We ran AM05 on orthorhombic TiSiO4 in Cmmm and found that its formation energy is -2.86 eV per atom.

We ran r²SCAN on tetragonal TaMn4Al8 in I4/mmm (remark: doubtful: it includes the strain energy of another functional's geometry) and found that its formation energy is -0.15 eV per atom.

When Hg2Zn3O5 in R3m is calculated with GGA-PBE, the formation energy is -0.88 eV per atom.

When TiB2 (P6/mmm) is measured, the formation enthalpy is -305 kJ/mol (hexagonal). We ran r²SCAN on AlB2-type TiB2 in P6/mmm and found that its formation energy is -1.12 eV per atom.

We ran PBE+D3(BJ) on monoclinic ordered PtS0.75Se0.75Te0.5 in Pm and found that its formation energy is -0.30 eV per atom.

We ran GGA-PBE on Si2GeSn in P3m1 and found that its formation energy is 0.16 eV per atom.

We ran GGA-PBE on orthorhombic BaPbTi2O6 in Pmm2 and found that its formation energy is -2.73 eV per atom.

When hexagonal HfNi3 in P63/mmc is calculated with PET-OMat-S (machine-learned potential), the formation energy is -0.53 eV per atom.

When tetragonal Y2Mn2O3S3 in P-4m2 is calculated with PW91 (remark: doubtful: it includes the strain energy of another functional's geometry), the formation energy is -1.82 eV per atom.

We ran GGA-PBE on monoclinic ordered Ga0.5Al0.5NO4 in C2 and found that its formation energy is -0.75 eV per atom.

We ran GGA-PBE on orthorhombic ordered In0.25Ga0.75N in Amm2 and found that its formation energy is -0.24 eV per atom.

When NaAgH2O2 in Pm is calculated with r²SCAN (remark: doubtful: it includes the strain energy of another functional's geometry), the formation energy is -0.95 eV per atom.

When orthorhombic CoPtPdZn in Pmm2 is calculated with SevenNet-l3i5 (machine-learned potential), the formation energy is -0.21 eV per atom.

When tetragonal NaAgHgO2 in I4mm is calculated with GGA-PBE (remark: doubtful: it includes the strain energy of another functional's geometry), the formation energy is -0.53 eV per atom.

When orthorhombic PbZrO3 in Pnma is calculated with vdW-DF-cx, the formation energy is -2.72 eV per atom.

When TiNi4Al in F-43m is calculated with GGA-PBEsol, the formation energy is -0.43 eV per atom.

When Sc2CO in P-6m2 is calculated with MACE-MPA-0 (machine-learned potential), the formation energy is -1.87 eV per atom.

We ran GGA-PBE on rhombohedral Dy2FeIr2Cu4 in R-3m and found that its formation energy is -0.29 eV per atom.

When Cu2ZrP2 in P-3m1 is calculated with PET-OMAD-S (machine-learned potential), the formation energy is -0.73 eV per atom.

When tetragonal ordered Hf0.5Ti0.5GeO4 in I-4 is calculated with MACE-MPA-0+D3(BJ) (machine-learned potential), the formation energy is -2.64 eV per atom.

We ran PET-OMat-S (machine-learned potential) on hexagonal CoPd3 in P63/mmc and found that its formation energy is 0.04 eV per atom.

We ran optB88-vdW on tetragonal CsKHCl in P4mm and found that its formation energy is -1.13 eV per atom.

We ran GGA-PBE on orthorhombic DyFe4Si2 in Pmn21 and found that its formation energy is -0.47 eV per atom.

When trigonal ordered PbZnS1.5Se0.5 in P3m1 is calculated with WC (remark: doubtful: it includes the strain energy of another functional's geometry), the formation energy is -0.49 eV per atom.